formula, space group, system, theory, remark, E_form [eV]
Al2MoTi3, P-3m1, "neutral Al vacancy (V_Al), 54-atom cell, μ_i = μ_i(pure element)", rev-vdW-DF2, doubtful: it includes the strain energy of another functional's geometry, 2.61
Cd7STe6, R3m, "neutral Te-on-Cd antisite defect (Te_Cd) (site 5 of 7), 42-atom cell, μ_i = μ_i(pure element)", r2SCAN, -, 2.45
MgPt2Ga, P4/mmm, "neutral Mg-on-Pt antisite, 32-atom cell, from the pure elements", PET-OMat-S (machine-learned potential), -, 1.18
ZnSn2Mg3O6, Pm, "neutral Sn vacancy (V_Sn) (site 1 of 2), 24-atom cell, μ_i = μ_i(pure element)", LDA, doubtful: it includes the strain energy of another functional's geometry, 2.44
RuGdSr2O6, P2_1/c, "neutral Sr-on-Gd antisite defect (Sr_Gd), 40-atom cell, μ_i = μ_i(pure element)", PBEsol, not the ground state, 3.04
Rh5Y2P2, P4/mmm, "neutral Y vacancy (V_Y) (16-fold site), 36-atom cell, μ_i = μ_i(pure element)", HSE06, doubtful: it includes the strain energy of another functional's geometry, 5.30
Ru3Mn3V2, R3m, "neutral Ru vacancy (Vac_Ru) (site 2 of 3), 32-atom cell, μ_i = μ_i(pure element)", MS-PBEl, doubtful: it includes the strain energy of another functional's geometry, 2.17
In2AgNaTe4, I-4, "neutral Na vacancy (V_Na), 32-atom cell, μ_i = μ_i(pure element)", LDA, doubtful: it includes the strain energy of another functional's geometry, 2.54
GaFeV3Se8, R3m, "neutral Fe-on-vanadium antisite defect (Fe_V), 26-atom cell, μ_i = μ_i(pure element)", r2SCAN, "doubtful: the cells may differ in a second way, such as a distortion that only some of them made, so their differences needn't come from the stated change", 1.61
Mn5Si, P-62m, "neutral Si-on-Mn antisite defect (Si_Mn) (next to 10 Mn and 2 Si), 36-atom cell, Mn-rich growth conditions", HSE06, doubtful: it includes the strain energy of another functional's geometry, -12.40
RuCr3V4, Pmmm, "neutral interstitial O atom (O_i), 32-atom cell, μ_i = μ_i(pure element)", r2SCAN, -, -2.66
Ir4InSe8, I-4m2, "neutral In interstitial, 26-atom cell, from the pure elements", SevenNet-l3i5 (machine-learned potential), -, -0.40